r2SCAN run on Ti2AlN in P63/mmc, hexagonal, boron trapped by the nitrogen vacancy (remark: not checked against measurements) finished: log10 of the vacancy-to-host-atom ratio at which half of the boron is trapped at 100 °C = -38.0, log10 of the vacancy-to-host-atom ratio at which half of the boron is trapped at 400 °C = -21.0, log10 of the vacancy-to-host-atom ratio at which half of the boron is trapped at 800 °C = -13.2
PBEsol on rescaled r2SCAN geometries run on Ni2Al3 in P-3m1, trigonal, boron trapped by the aluminum vacancy, most stable of the nonequivalent Al vacancy sites (remark: not checked against measurements; the lowest interstitial has a host atom off its site, which may take a high barrier to reach; in the undisturbed crystal it would dissolve less, bind to vacancies more strongly and perhaps move faster) finished: log10 of the vacancy-to-host-atom ratio at which half of the boron is trapped at 100 °C = -38.3, log10 of the vacancy-to-host-atom ratio at which half of the boron is trapped at 400 °C = -21.2, log10 of the vacancy-to-host-atom ratio at which half of the boron is trapped at 800 °C = -13.2
RPBE on rescaled r2SCAN geometries run on titanium disilicide in Cmcm, orthorhombic, boron trapped by the titanium vacancy (remark: not checked against measurements) finished: log10 of the vacancy-to-host-atom ratio at which half of the boron is trapped at 100 °C = -12.6, log10 of the vacancy-to-host-atom ratio at which half of the boron is trapped at 400 °C = -7.7, log10 of the vacancy-to-host-atom ratio at which half of the boron is trapped at 800 °C = -5.4
PBEsol on rescaled r2SCAN geometries run on vanadium aluminum carbide in P63/mmc, hexagonal, boron trapped by the aluminum vacancy (remark: not checked against measurements) finished: log10 of the vacancy-to-host-atom ratio at which half of the boron is trapped at 100 °C = -38.4, log10 of the vacancy-to-host-atom ratio at which half of the boron is trapped at 400 °C = -22.0, log10 of the vacancy-to-host-atom ratio at which half of the boron is trapped at 800 °C = -14.5
RPBE on rescaled r2SCAN geometries run on TiAlN2 in I41/amd, tetragonal, boron trapped by the nitrogen vacancy (remark: not checked against measurements) finished: log10 of the vacancy-to-host-atom ratio at which half of the boron is trapped at 100 °C = -69.8, log10 of the vacancy-to-host-atom ratio at which half of the boron is trapped at 400 °C = -38.6, log10 of the vacancy-to-host-atom ratio at which half of the boron is trapped at 800 °C = -24.1